The (100) surface of CsCuO in Cmcm (11.8 Å film) was studied in rev-vdW-DF2, where its electron affinity (EA) equals 1.91 eV. A 2D slab of W₄SSe₇ in Cm, no. 8 (thickness 1 layer) was studied in LDA (remark: doubtful), where its electron affinity (EA) equals 3.89 eV. the VMnO₄(100) surface in Pmn2₁, no. 31 (8.6-Å-thick slab) was studied in WC, where its electron affinity (EA) equals 5.32 eV. Within PBE+D3(BJ), the Al₃GaAs₃Sb(010) surface in Cm, no. 8 (10.2-Å-thick slab) is found to have an electron affinity (EA) of 4.30 eV. Within LDA, a 2D slab of Sn₂Ge₂SSe₃ in Pm, no. 6 (2 ML) (remark: doubtful) is found to have an electron affinity (EA) of 3.55 eV. the In₂Al₂BP₅(010) surface in Cm, no. 8 (7.7-Å-thick slab) was studied in GGA-PBE, where its electron affinity (EA) equals 4.19 eV. Within GGA-PBE, the (11-20) surface of Li4Cl3Br in R-3m (9.3 Å film) is found to have an electron affinity (EA) of 1.77 eV. the Sn₃Ge₃SeS₂Te₃(010) surface in Cm, no. 8 (12.4-Å-thick slab) was studied in GGA-PBE, where its electron affinity (EA) equals 3.97 eV. the AlGaInSb₃(112̄0) surface in P3m1, no. 156 (6.7-Å-thick slab) was studied in HSE, where its electron affinity (EA) equals 4.54 eV. Within LDA, a 2D slab of gallium(II) sulfide in R3̄m, no. 166 (3 ML) is found to have an electron affinity (EA) of 4.30 eV. Within GGA-PBE, the (001) surface of ZnSnO3 in C2/m (18.0 Å film) is found to have an electron affinity (EA) of 6.39 eV. the Ga₃SbAs₂(112̄0) surface in P3m1, no. 156 (8.4-Å-thick slab) was studied in PBE+D3(BJ), where its electron affinity (EA) equals 3.80 eV.